First-principles data

At the PET-OMat-S (machine-learned potential) level, Pb<sub>3</sub>C<sub>2</sub>Ge [P3m1, no. 156] shows an atomic volume of 23.3 Å3/atom. According to DFT-PBE, NiCuZn<sub>4</sub> [P6/mmm, no. 191] has a lattice parameter a of 4.189 angstrom, a unit cell dimension c of 5.232 angstrom, a volumetric mass density of 8.014 g/cm^3 and a mean nearest-neighbor separation of 2.484 angstrom. According to DFT-r2SCAN, LiSnVF<sub>6</sub> [P312, no. 149] has a maximum local spin moment of 1.850 μB. According to DFT-PBEsol, Ga3AlAs4 [Fmm2] has a volumetric mass density of 4.833 g/cm^3 and a mean nearest-neighbor separation of 2.461 angstrom. According to DFT-PBE, Ti<sub>3</sub>AlB [Pm-3m, no. 221] (uniaxial ε_[110] = -3.6%, ε<sub>⊥</sub> = 0) has a near-Fermi-level density of states (DOS, window half-width ≈ 0.2 eV) of 0.594 states/eV per atom, an E(ε) − E(0) of 17.55 meV/atom and a uniaxial stress (tension positive) of -10.33 GPa. According to PET-OMat-S (machine-learned potential), YSc<sub>2</sub>InN<sub>4</sub> [P2/m, no. 10] ([100]–[010] shear strain: +3%) has an E(ε) − E(0) of 4.185 meV/atom and a shear stress component of 3.508 GPa. According to DFT-PBEsol, CdIn4As4S [R3m] (+0.5% biaxial strain in the (10-10) plane) has a calculated energy gap of 0.00 eV. At the DFT-PBEsol level, SnCO<sub>4</sub> [P321, no. 150] (remark: doubtful) shows a one-third of the trace of the high-frequency dielectric tensor of 4.395 and a direction-averaged n(0) of 2.096.